Computed values

Task: estimate the PET-OMAD-S (machine-learned potential) result for TiTaSi2 (P-6m2).
Answer: average volume per atom 15.1 Å^3/atom